Compound, System, Method, Remark, Result
clean molybdenum (110) surface, "ordered monolayer of the carboxylic acid C3H6O2 (R-COOH → RCOO* + ½ H2, R = ethyl), 3.58 molecules per square nanometre, with 1 in the computational cell", optB88-vdW on rev-vdW-DF2 geometries, "this kind of calculation missed its lab check; such changes were mostly too negative; noisy by about 0.05 eV; a carboxylate has bent over, and binds through its carbon too", coating-induced work function change -0.90 eV
fragmentation pathway [OsOCl]⁺ → OsO + [Cl]⁺ (gas phase), -, ωB97M-V//ωB97X-D3(BJ), not checked against measurements; a ground state's spin is unsure; spin-contaminated; lacks the spin-orbit correction, fragmentation energy at 0 K 8.14 eV
"fluorinated wurtzite ZnO(10-10), with 11.9 F per nm²", "Hf atom (in Cl3Hf; bonded to 3 Cl, and to 2 F and O of the surface) of reacted HfCl4 (split into Cl3Hf (on F, O and Zn) and Cl (on Zn)), at a coverage of 0.75/nm²", HSE06 ΔSCF on r2SCAN+rVV10 geometries, "its lab check passed, but had no case like this; the surface is metastable, as it has a lower form; its calibration, in a metal, may not carry over; other products may be lower; less sure, as electrons probably drifted into a level that the hole pulls down; less sure for a transition metal in a compound", hafnium 4f7/2 ionisation energy referred to the adsorbate-free surface's vacuum level after calibration against a single measured line 24.32 eV
H2S on alpha-cristobalite SiO2(101) bearing 4.9 surface F per nm², "molecular adsorption, coverage 0.61 nm⁻²", RPA@PBEsol//r2SCAN+rVV10, not checked against measurements, binding energy to the surface (negative if bound) -0.17 eV
Σ13 (001) twist grain boundary in fcc Ir, -, GGA-PBEsol, the same calculation in r2SCAN missed its lab check, γGB 1.518 J m-2
clean NiO(100), "etch step CHF3(g) → CHF2 (near the surface, with no covalent bond to it) + F (on 1 Ni) (CHF3 breaking its C-F bond), surface unit cell of 1.38 nm²", RPBE//r2SCAN+rVV10, not checked against measurements; its electronic state is in doubt; no Hubbard U, E(TS) − E(adsorbed state) 2.05 eV; ETS relative to the separated reactants 2.33 eV; reverse barrier 0.17 eV; overall energy barrier (largest energy rise from any state to any later state) 2.33 eV
isolated system of one neutral aluminum atom and one neutral sulfur atom, "vs. Ecm, classical scattering on the repulsive part of V(r), lowest state found", scalar-relativistic LDA, not checked against measurements, momentum transfer cross-section σmt at a collision energy of 100 eV 2.82 Å²; momentum transfer cross-section σmt at a collision energy of 300 eV 1.49 Å²; momentum transfer cross-section σmt at a collision energy of 1000 eV 0.692 Å²; momentum transfer cross-section σmt at a collision energy of 3000 eV 0.279 Å²
splitting of the silicon model compound Si(SiH3)(OH)2-SiH3 at the Si-Si bond by NH3 in water, "plus 3 explicit H2O, etchant conc. 1 M, proceeding associatively", r2SCAN-D4/SMD//B3LYP-D4, this method missed its lab check, Gibbs free energy barrier at 25 °C (largest rise from the reactants or any preceding minimum) 89.6 kJ/mol; base-10 logarithm of the per-bond Eyring rate in s⁻¹ at 25 °C and an etchant concentration of 1 mol L⁻¹ -2.9